Calculated properties

| Formula | Case | Functional | Remark | Initial-state Si 2p binding-energy shift from the perfect crystal (mean over 2 atoms 4.1 Å from the defect's centre) [eV] | Initial-state Si 2p binding-energy shift from the perfect crystal (one atom 4.5 Å from the defect's centre) [eV] |
|---|---|---|---|---|---|
| 4H-silicon carbide | C_Si-Sc_Si, 4H polytype, charge -1, on the Si site with 4 C at 1.88 to 1.89 Å | r2SCAN meta-GGA | such values missed their lab check | -0.50 | -0.37 |